Computed values

| Formula | System | Functional | Remark | Energy relative to the bulk β (C2/m) phase and free H2O at 0 K [meV per cation] |
|---|---|---|---|---|
| (001)-oriented freestanding β-Ga$_{2}$O$_{3}$ (C2/m) film 6 cation layers thick | indexed using lattice parameters 12.2, 3.0 and 5.8 Å, 2×1 simulation cell, 4 H$_{2}$O per 37 Å² added to each of the two surfaces | one-shot HSE06 on r²SCAN+rVV10 orbitals and geometries | not checked against measurements | -134.5 |